{"compound": "TaRh2", "space_group": "#71", "method": "r2SCAN", "density [g/cm³]": 14.14, "mean distance to the nearest neighbour [Å]": 2.724, "lattice constant a [Å]": 2.863, "lattice constant b [Å]": 3.695, "lattice constant c [Å]": 8.585, "mean distance from the Rh site to its 12 nearest neighbours [Å]": 2.784}
{"compound": "Ir3Pt", "space_group": "#139", "method": "PBEsol", "density [g/cm³]": 22.45, "mean distance to the nearest neighbour [Å]": 2.712, "lattice constant a [Å]": 3.848, "lattice constant c [Å]": 15.42, "mean distance from the Ir site to its 12 nearest neighbours [Å]": 2.723}
{"compound": "low-temperature monoclinic barium bismuthate", "space_group": "#14", "method": "PBEsol", "density [g/cm³]": 7.989, "mean distance to the nearest neighbour [Å]": 2.260, "lattice constant a [Å]": 6.162, "lattice constant b [Å]": 6.144, "lattice constant c [Å]": 10.60, "β of the conventional cell [°]": 125.2, "experiment": "BaBiO3 (orthorhombic): density 7.88 g/cm³"}
{"compound": "NaSrTiBiO6", "space_group": "#216", "method": "r2SCAN", "density [g/cm³]": 5.959, "mean distance to the nearest neighbour [Å]": 2.136, "lattice constant a [Å]": 8.024, "mean distance from the Ti site to its 6 nearest neighbours [Å]": 1.945}
{"compound": "Sb2Al3PAs4", "space_group": "#44", "method": "r2SCAN", "density [g/cm³]": 4.142, "mean distance to the nearest neighbour [Å]": 2.507, "lattice constant a [Å]": 4.061, "lattice constant b [Å]": 4.127, "lattice constant c [Å]": 31.34, "mean distance from the Sb site to its 4 nearest neighbours [Å]": 2.784}
{"compound": "YNaGe2S4", "space_group": "#10", "method": "HSE06", "density [g/cm³]": 3.791, "mean distance to the nearest neighbour [Å]": 2.719, "lattice constant a [Å]": 6.709, "lattice constant b [Å]": 3.905, "lattice constant c [Å]": 6.794, "β of the conventional cell [°]": 108.5}
{"compound": "H2AlCl5", "space_group": "#1", "method": "HSE06+D3", "density [g/cm³]": 1.670, "mean distance to the nearest neighbour [Å]": 1.681, "lattice constant a [Å]": 5.296, "lattice constant b [Å]": 6.613, "lattice constant c [Å]": 6.746, "mean distance from the Al site to its 4 nearest neighbours [Å]": 2.164}
{"compound": "BeCu2PbSe4", "space_group": "Aem2", "method": "r2SCAN", "density [g/cm³]": 6.096, "mean distance to the nearest neighbour [Å]": 2.360, "lattice constant a [Å]": 7.938, "lattice constant b [Å]": 7.915, "lattice constant c [Å]": 11.43}
{"compound": "barium sulfide", "space_group": "#194", "method": "HSE06", "density [g/cm³]": 4.352, "mean distance to the nearest neighbour [Å]": 3.189, "lattice constant a [Å]": 4.395, "lattice constant c [Å]": 7.728, "mean distance from the S site to its 6 nearest neighbours [Å]": 3.189, "experiment": "BaS (cubic, Fm-3m): density 4.3 g/cm³ (293 K)"}
{"compound": "RuZn2Cu4", "space_group": "R3m", "method": "r2SCAN", "density [g/cm³]": 9.204, "mean distance to the nearest neighbour [Å]": 2.555, "lattice constant a [Å]": 2.617, "lattice constant c [Å]": 44.36, "mean distance from the Ru site to its 12 nearest neighbours [Å]": 2.629}
{"compound": "CClAs", "space_group": "#107", "method": "HSE06+D3", "density [g/cm³]": 1.831, "mean distance to the nearest neighbour [Å]": 1.631, "lattice constant a [Å]": 5.544, "lattice constant c [Å]": 7.224, "mean distance from the As site to its first shell of neighbours [Å]": 1.655}
{"compound": "PbCdTe2", "space_group": "#156", "method": "r2SCAN", "density [g/cm³]": 5.839, "mean distance to the nearest neighbour [Å]": 2.911, "lattice constant a [Å]": 4.631, "lattice constant c [Å]": 8.802, "mean distance from the Te site to its first shell of neighbours [Å]": 2.946}
{"compound": "C6H12O6Re2S2", "space_group": "#2", "system": "under 8 GPa", "method": "r2SCAN+rVV10", "density [g/cm³]": 4.368, "mean distance to the nearest neighbour [Å]": 1.294, "shortest distance from C to its first shell of neighbours [Å]": 1.080, "longest distance from C to its first shell of neighbours [Å]": 1.087, "change in volume [%]": -23.21}
{"compound": "PbTa5Ge6", "space_group": "#65", "method": "r2SCAN", "density [g/cm³]": 11.28, "mean distance to the nearest neighbour [Å]": 2.631, "lattice constant a [Å]": 6.219, "lattice constant b [Å]": 15.69, "lattice constant c [Å]": 4.671, "mean distance from the Ta site to its 4 nearest neighbours [Å]": 2.705}
{"compound": "V8CrW", "space_group": "#12", "method": "r2SCAN", "density [g/cm³]": 8.037, "mean distance to the nearest neighbour [Å]": 2.544, "lattice constant a [Å]": 12.27, "lattice constant b [Å]": 4.214, "lattice constant c [Å]": 5.194, "β of the conventional cell [°]": 98.06}
{"compound": "TaC2", "space_group": "#191", "method": "r2SCAN", "density [g/cm³]": 12.35, "mean distance to the nearest neighbour [Å]": 2.051, "lattice constant a [Å]": 3.244, "lattice constant c [Å]": 3.023, "mean distance from the C site to its 3 nearest neighbours [Å]": 1.873}